r2SCAN+rVV10 shifted to the HSE06 gap run on PtCs2I2Cl4 [I4/mmm] finished: refractive index in the long-wavelength limit = 3.78, index of refraction n for 589 nm light = 1.52
r2SCAN with spin–orbit coupling run on Al2MnMo [P4mm] finished: anisotropy constant K = -0.10 MJ/m³, anisotropy energy E_ani = -0.036 meV per magnetic atom
HSE run on (113) tetragonal FeLaAsO surface, top layer Fe2As1.5 (out of Fe2As2), then La, from the bulk band edges finished: conduction band minimum below the vacuum level = 2.97 eV
r²SCAN run on PrSO5H [P21/c], at T = 300 K finished: heat-capacity-weighted relative anharmonic linewidth (% of phonon frequency) = 2.0
r²SCAN run on AlMn2O6 [P-31m] finished: Curie point = 180 K, magnetic ordering temperature in the mean-field approximation = 219 K, Curie–Weiss temperature = 219 K, bandwidth of the spin-wave dispersion = 75 meV, spin-wave exchange stiffness D = 232 meV Å², exchange stiffness constant Aex = 5.7 pJ/m
r²SCAN run on LaPO4 [P6222] finished: La RMS displacement per axis at 0 K = 0.033 Å, P RMS displacement per axis at 0 K = 0.042 Å, O RMS displacement per axis at 0 K = 0.061 Å
r2SCAN+rVV10 run on 1L-MoSe2/1L-Bi2Te3 finished: interface dipole Δ = 0.009 eV
r²SCAN run on BiMgSc2 [P4/mmm] finished: DOS at the Fermi level (SOC included) = 0.14 per eV per atom
r2SCAN+rVV10 run on Sr2SiSe4 [Ama2] finished: Sr RMS displacement per axis at 298 K = 0.139 Å, Si RMS displacement per axis at 298 K = 0.101 Å, Se RMS displacement per axis at 298 K = 0.116 Å
r2SCAN with HSE06 band edges run on fergusonite NbYO4 [C2/c], Nb_i, at the chemical potential limit most favorable to the defect finished: ΔEf(q = -1) with the Fermi energy at the VBM = 7.68 eV
r2SCAN+U+rVV10 run on CuLiRbBr4 [P-1] finished: net magnetization = 0.00 Bohr magnetons per atom
HSE run on CuYBaTe3 [Cmcm], V_Te, 8f site at (0, 0.36, 0.56) (remark: further charges may be stable) finished: (0/2+) defect level above the top of the valence band = 0.81 eV, (0/2+) defect level below the bottom of the conduction band = 0.35 eV
r2SCAN+rVV10 run on Ibam Ba2ZnSb2(010) on Ia-3 Sc2O3(100) finished: interface dipole Δ = 0.90 eV
r²SCAN run on Au2Pd4La3 [C2/m] finished: electric field gradient (EFG) Vzz at gold nuclei = 21.7 ×10²¹ V/m², ηQ(Au) = 0.69, magnitude of e²qQ/h at the Au site = 287 MHz, maximum gold nuclear quadrupole resonance (NQR) frequency = 155 MHz
r2SCAN with spin–orbit coupling run on NbCo4Ga3 [R-3m] finished: orbital moment μL of Nb for spins parallel to the a axis = 0.004 μB
r2SCAN+rVV10 with HSE06 band edges run on 1L-ZrNBr/1L-BiClTe finished: CBO (ZrNBr relative to BiClTe) = 0.099 eV
r2SCAN+rVV10 with HSE06 band edges run on AgAuCl4 [C2/c], Mn on Ag's site, in equilibrium with the phases into which the crystal would decompose finished: ΔEf(q = +1) with the Fermi energy at the VBM = -0.35 eV, ΔEf(q = 0) with the Fermi energy at the VBM = 1.21 eV
r²SCAN run on GaPtRhMn [Pmmm] finished: ηQ(Mn) = 0.01, ηQ(Rh) = 0.33
r2SCAN with spin–orbit coupling run on AlCo4Fe2Si [R-3m] finished: orbital moment of Fe for c-axis magnetisation = 0.043 μB, orbital moment of Al for c-axis magnetisation = -0.002 μB, orbital moment of Si for c-axis magnetisation = -0.003 μB, orbital moment μL of Fe for spins parallel to the a axis = 0.043 μB, orbital moment μL of Al for spins parallel to the a axis = -0.002 μB, orbital moment μL of Si for spins parallel to the a axis = -0.003 μB
r²SCAN run on IrOsGd2P2O2 [P-4m2] finished: electric field gradient (EFG) Vzz at osmium nuclei = 12.4 ×10²¹ V/m², ηQ(Os) = 0.00
r²SCAN run on ordered In0.875Al0.125 [Fm-3m] finished: energy above the convex hull = 89 meV atom⁻¹
r²SCAN run on ScIrIn5 [P4/mmm] finished: electric field gradient (EFG) Vzz at iridium nuclei = 5.88 ×10²¹ V/m², ηQ(Ir) = 0.00
r²SCAN run on MnCe2Na3S6 [C2/m] finished: DOS-weighted average of E − EF over occupied S 3p states = -2.58 eV
HSE run on LiCa2C3H [P4/mbm], V_H finished: (0/+) defect level above the top of the valence band = 0.47 eV, (0/+) defect level below the bottom of the conduction band = 1.52 eV, (−/0) defect level above the top of the valence band = 1.32 eV, (−/0) defect level below the bottom of the conduction band = 0.68 eV